DFT results

Task: estimate the r²SCAN+rVV10 result for Sn4 cluster adsorbed on monolayer WS2 (unreacted on the surface) (remark: this method missed its lab check; the flat form isn't level).
Answer: energy of the heaped or upright form less the flat-lying form 0.40 eV

Q: What does DFT-PBEsol give for In4 cluster adsorbed on monolayer MoSe2 (unreacted on the surface) (remark: the same calculation in r2SCAN+rVV10 missed its lab check)?
A: The energy of the heaped or upright form less the flat-lying form is 0.58 eV.

Task: estimate the rev-vdW-DF2 result for In_4 on bare Si(100)-p(2×2) featuring buckled surface dimers, no passivation (unreacted on the surface) (remark: the same calculation in r2SCAN+rVV10 missed its lab check; the flat form isn't level).
Answer: energy of the heaped or upright form less the flat-lying form 1.52 eV

Task: estimate the DFT-PBEsol result for a 4-atom zinc cluster adsorbed on θ-TaN(0001) whose next N sites are all filled by NH (unreacted on the surface) (remark: the same calculation in r2SCAN+rVV10 missed its lab check; a larger cell may hold a lower, longer shape; an idealized termination).
Answer: energy of the heaped or upright form less the flat-lying form -0.64 eV